DFT results

| crystal | symmetry | system | functional | remark | result |
|---|---|---|---|---|---|
| V (single atom) / free-standing pristine 1L 1H-WSe2 | - | at the lowest-energy site | r²SCAN+rVV10 | a lower state that displaces an atom of the sheet isn't counted | absolute out-of-plane displacement from the sheet mid-plane 0.00 Å; Bader charge of V 1.02 e; atomic moment of vanadium by Hirshfeld analysis 0.44 Bohr magnetons; total magnetization 1 Bohr magnetons; minimum V–W distance 2.36 Å; minimum V–Se distance 2.50 Å |
| cubic indium(III) phosphide | No. 216 | Ga_In at the (111) CTB, rotation twin, q = 0 | PBEsol on rescaled r²SCAN geometries (VASP) | not checked against measurements | E_seg at the site nearest the fault plane, negative for binding 0.016 eV; segregation energy at the lowest-energy site near the fault (negative = bound) 0.000 eV |